First-principles data

When the gas-phase dissociative ionization e⁻ + MoOCl4 → MoCl4⁺ + O + 2 e⁻ is calculated with CCSD(T)//ωB97X-D3(BJ) (remark: not checked against measurements; some of this molecule's thresholds have a large triples correction), the thermochemical threshold energy at 0 K is 13.63 eV.
When the polar dissociation of an isolated ClNO2 molecule to NO2⁺ and Cl⁻ by electron impact is calculated with r2SCAN-D4//ωB97X-D3(BJ) (remark: not checked against measurements), the thermochemical threshold energy at 0 K is 7.66 eV.
When the gas-phase dissociative ionization e⁻ + AsH2(SiMe3) → AsH2⁺ + SiMe3 + 2 e⁻ is calculated with PBE0-D3(BJ)//ωB97X-D3(BJ) (remark: not checked against measurements), the thermochemical threshold energy at 0 K is 12.40 eV.
We ran r2SCAN-D4//ωB97X-D3(BJ) on the gas-phase dissociative ionization e⁻ + NMe2Pr → CH2NMe2⁺ + C2H5 + 2 e⁻ (parent molecule: N,N-dimethylpropylamine) and found that its thermochemical threshold energy at 0 K is 8.65 eV.